Computed values

r2SCAN gives a-In2O3:O_i (charge -2, as an oxide ion, with O bonded to In at 2.13 Å, In at 2.19 Å, In at 2.21 Å) (remark: a learned potential made the glass) a highest harmonic vibrational frequency of the defect atoms (host fixed) of 469 cm⁻¹ and a net atomic charge of that O from Bader analysis of -1.25 e.
r2SCAN predicts that substitutional Cl at the O site in a-InGaZnO with In:Ga:Zn = 2:3:1 (charge +1, as a chloride ion, with Cl bonded to Ga at 2.27 Å, Zn at 2.40 Å, In at 2.62 Å) (remark: a learned potential made the glass) has a highest harmonic vibrational frequency of the defect atoms (host fixed) of 357 cm⁻¹ and a net atomic charge of that Cl from Bader analysis of -0.63 e.
r2SCAN gives N_O in a-InGaZnO4 (cooling rate 270 K/ps) (charge -1, as a nitride ion, with N bonded to Ga at 1.86 Å, Ga at 1.92 Å, In at 2.10 Å, In at 2.19 Å) (remark: a learned potential made the glass) a highest harmonic vibrational frequency of the defect atoms (host fixed) of 762 cm⁻¹ and a net atomic charge of that N from Bader analysis of -1.55 e.
r2SCAN predicts that N on O's site in amorphous In-Ga-Zn oxide (In:Ga:Zn = 4:1:1) (charge -1, as a nitride ion, with N bonded to In at 2.08 Å, In at 2.10 Å, In at 2.11 Å, In at 2.13 Å) (remark: a learned potential made the glass) has a highest harmonic vibrational frequency of the defect atoms (host fixed) of 671 cm⁻¹ and a net atomic charge of that N from Bader analysis of -1.52 e.